Calculated properties

When neutral interstitial argon (Arᵢ) in YZrZn in Cmcm, no. 63 (cell size N_atoms = 36) is calculated with SOGGA, the density of electronic states g(E) within roughly 0.4 eV on either side of the Fermi level is 0.788 states/eV per atom.
When the (101) surface of SrRh2Sn2 in I4/mmm (8.2 Å film) is calculated with MS-PBEl, the density of electronic states g(E) within roughly 0.2 eV on either side of the Fermi level is 0.478 states/eV per atom.
When Zr₂Co₃Ni₃ in Pmmm, no. 47 is calculated with PET-OMat-S (machine-learned potential), the average volume per atom is 13.0 Å3/atom.
When MnPd₂Pt₂Zn₃ in Pmmm, no. 47 is calculated with HISS, the average volume per atom is 14.4 Å3/atom.
When Co₂NiPtB₄ in Cm, no. 8 is calculated with rVV10 (remark: doubtful: it includes the strain energy of another functional's geometry), the formation energy is -0.10 eV per atom.
When Sr₃PbTe₄ in Pmmm, no. 47 is calculated with HSE06, the calculated largest spacing between adjacent energy levels near the Fermi level is 2.293 eV and the calculated highest occupied to lowest unoccupied eigenvalue gap is 2.293 eV.
We ran PET-OMat-S (machine-learned potential) on Zn substituting for Al (site 1 of 2) in Ga4Al3Sb7 in P1 (1 in 6) and found that its substitution energy is 0.28 eV.
We ran LDA+U on CuSiO₃ in Pmma, no. 51 (remark: not the ground state) and found that its calculated highest occupied to lowest unoccupied eigenvalue gap is 1.322 eV.